{"formula": "TlBiSI2", "sg": "P21/m", "xc": "rev-vdW-DF2", "calculated monolayer E_g,dir − E_g [eV]": 0.00, "monolayer ionization potential [eV]": 6.35, "vacuum-level shift from one side of a freestanding layer to the other [eV]": 0.00, "calculated band gap increase from bulk to freestanding monolayer [eV]": 0.11, "isolated-layer net areal moment density m/A [μB per nm²]": 0}
{"formula": "LiCdI3", "sg": "Pm", "xc": "r²SCAN+rVV10", "calculated monolayer E_g,dir − E_g [eV]": 0.00, "monolayer ionization potential [eV]": 6.43, "vacuum-level shift from one side of a freestanding layer to the other [eV]": 1.11, "calculated band gap increase from bulk to freestanding monolayer [eV]": -0.12, "isolated-layer net areal moment density m/A [μB per nm²]": 0}
{"formula": "TiAs2S5", "sg": "C2", "xc": "vdW-DF-cx", "calculated monolayer E_g,dir − E_g [eV]": 0.00, "monolayer ionization potential [eV]": 5.47, "vacuum-level shift from one side of a freestanding layer to the other [eV]": 0.00, "calculated band gap increase from bulk to freestanding monolayer [eV]": 0.31, "isolated-layer net areal moment density m/A [μB per nm²]": 0}
{"formula": "RbNaO", "sg": "R-3m", "xc": "vdW-DF3-opt2", "calculated monolayer E_g,dir − E_g [eV]": 0.07, "monolayer ionization potential [eV]": 2.03, "vacuum-level shift from one side of a freestanding layer to the other [eV]": 0.00, "calculated band gap increase from bulk to freestanding monolayer [eV]": -0.58, "isolated-layer net areal moment density m/A [μB per nm²]": 0}
{"formula": "LiCu2TaSe4", "sg": "I-42m", "xc": "r²SCAN+rVV10", "calculated monolayer E_g,dir − E_g [eV]": 0.11, "monolayer ionization potential [eV]": 5.63, "vacuum-level shift from one side of a freestanding layer to the other [eV]": 0.00, "calculated band gap increase from bulk to freestanding monolayer [eV]": 0.11, "isolated-layer net areal moment density m/A [μB per nm²]": 0}
{"formula": "NbOBrF2", "sg": "Pc", "xc": "r²SCAN+rVV10", "calculated monolayer E_g,dir − E_g [eV]": 0.12, "monolayer ionization potential [eV]": 8.06, "vacuum-level shift from one side of a freestanding layer to the other [eV]": 0.56, "calculated band gap increase from bulk to freestanding monolayer [eV]": 0.00, "isolated-layer net areal moment density m/A [μB per nm²]": 0}
{"formula": "TlNbOBr4", "sg": "C2", "xc": "vdW-DF3-opt2", "calculated monolayer E_g,dir − E_g [eV]": 0.36, "monolayer ionization potential [eV]": 6.82, "vacuum-level shift from one side of a freestanding layer to the other [eV]": 0.00, "calculated band gap increase from bulk to freestanding monolayer [eV]": 0.17, "isolated-layer net areal moment density m/A [μB per nm²]": 0}
{"formula": "PdTeSe4", "sg": "P-1", "xc": "r²SCAN+rVV10", "calculated monolayer E_g,dir − E_g [eV]": 0.65, "monolayer ionization potential [eV]": 5.01, "vacuum-level shift from one side of a freestanding layer to the other [eV]": 0.00, "calculated band gap increase from bulk to freestanding monolayer [eV]": 0.35, "isolated-layer net areal moment density m/A [μB per nm²]": 0}
{"formula": "SbSiSe3", "sg": "R-3", "xc": "rev-vdW-DF2", "calculated monolayer E_g,dir − E_g [eV]": 0.45, "monolayer ionization potential [eV]": 5.62, "vacuum-level shift from one side of a freestanding layer to the other [eV]": 0.00, "calculated band gap increase from bulk to freestanding monolayer [eV]": 0.80, "isolated-layer net areal moment density m/A [μB per nm²]": 0}
{"formula": "CdI2-type vanadium(II) iodide", "xc": "r²SCAN+rVV10", "calculated monolayer E_g,dir − E_g [eV]": 0.00, "monolayer ionization potential [eV]": 5.27, "vacuum-level shift from one side of a freestanding layer to the other [eV]": 0.00, "calculated band gap increase from bulk to freestanding monolayer [eV]": 0.11, "isolated-layer net areal moment density m/A [μB per nm²]": 0}
{"formula": "Mg(NH2)Br", "sg": "C2221", "xc": "r²SCAN+rVV10", "calculated monolayer E_g,dir − E_g [eV]": 0.00, "monolayer ionization potential [eV]": 6.91, "vacuum-level shift from one side of a freestanding layer to the other [eV]": 0.00, "calculated band gap increase from bulk to freestanding monolayer [eV]": 0.60, "isolated-layer net areal moment density m/A [μB per nm²]": 0}
{"formula": "LiAg2TaTe4", "sg": "I222", "xc": "r²SCAN+rVV10", "calculated monolayer E_g,dir − E_g [eV]": 0.74, "monolayer ionization potential [eV]": 5.25, "vacuum-level shift from one side of a freestanding layer to the other [eV]": 0.00, "calculated band gap increase from bulk to freestanding monolayer [eV]": 0.01, "isolated-layer net areal moment density m/A [μB per nm²]": 0}